Simulation summary

r2SCAN predicts that CuAgAl2Te4 in P1 has a volume of 29.2 Å³/atom.